compound	case	functional	remark	result
non-crystalline SiO2 with 4.1 surface OH groups per square nanometer	tricarbonyl(trimethylenemethane)ruthenium adsorbed on a full inhibitor layer of tris(dimethylamino)(methyl)silane (bound by SiMe(NMe2)3 + H* → SiC5H15N2* + C2H7N; 1.4 per nm²), less one molecule per cell,, A = 1.45 nm² per cell	transition-state theory on optB88-vdW//r2SCAN+rVV10	not checked against measurements; one patch of a glass that a learned potential made; the slab has a lower form; with estimated vibrations	Arrhenius activation energy for molecular desorption (250 °C) 0.87 eV; log10[k_des,mol (s⁻¹)] at 150 °C 7.1; log10[k_des,mol (s⁻¹)] at 250 °C 9.1; log10[k_des,mol (s⁻¹)] at 350 °C 10.5
amorphous Si3N4 with surface densities of 4.3 NH2 and 4.3 NH per nm²	tricarbonyl(cycloheptatriene)molybdenum adsorbed on a full inhibitor layer of acetylacetone (enol) (bound by Hacac + NH2* → C5H7O2* + NH3; 3.4 per nm²), less one molecule per cell,, A = 1.16 nm² per cell	transition-state theory on r2SCAN+rVV10	not checked against measurements; one patch of a glass that a learned potential made; the slab has a lower form; with estimated vibrations	Arrhenius activation energy for molecular desorption (250 °C) 0.68 eV; base-10 logarithm of the Arrhenius A factor for non-dissociative desorption in s⁻¹ at 250 °C 17.9; log10[k_des,mol (s⁻¹)] at 150 °C 9.8; log10[k_des,mol (s⁻¹)] at 250 °C 11.3; log10[k_des,mol (s⁻¹)] at 350 °C 12.4
clean W(110)	tetrakis(dimethylamido)hafnium adsorbed on a full inhibitor layer of pyrrole (bound by pyrrole → C4H4N* + ½ H2; 4.7 per nm²), A = 1.48 nm² per cell	transition-state theory on optB88-vdW//r2SCAN+rVV10	not checked against measurements; with estimated vibrations	Arrhenius activation energy for molecular desorption (250 °C) 1.16 eV; log10[k_des,mol (s⁻¹)] at 150 °C 5.2; log10[k_des,mol (s⁻¹)] at 250 °C 7.9; log10[k_des,mol (s⁻¹)] at 350 °C 9.7
non-crystalline Al2O3 with 7.2 surface OH groups per square nanometer	tricarbonyl(cycloheptatriene)molybdenum adsorbed on a full inhibitor layer of acetylacetone (enol) (bound by Hacac + OH* → C5H7O2* + H2O; 3.6 per nm²), A = 1.11 nm² per cell	transition-state theory on optB88-vdW//r2SCAN+rVV10	not checked against measurements; one patch of a glass that a learned potential made; the slab has a lower form; with estimated vibrations	Arrhenius activation energy for molecular desorption (250 °C) 0.74 eV; log10[k_des,mol (s⁻¹)] at 150 °C 9.1; log10[k_des,mol (s⁻¹)] at 250 °C 10.8; log10[k_des,mol (s⁻¹)] at 350 °C 12.0